Computed values

Crystal; Space group; Functional; Result
CrIrAl5; P4/mmm; r²SCAN; "resistivity–mean free path product along the worst axis 22.3 ×10⁻¹⁶ Ω m²; spin polarization of the current 11 %"
hexagonal PtPdSc; P63/mmc; r²SCAN; resistivity–mean free path product along the worst axis 14.3 ×10⁻¹⁶ Ω m²
orthorhombic InPdNb2; Pmma; r²SCAN; resistivity–mean free path product along the worst axis 26.8 ×10⁻¹⁶ Ω m²
MgHfRh2Ga2; P-3m1; r²SCAN; resistivity–mean free path product along the worst axis 12.2 ×10⁻¹⁶ Ω m²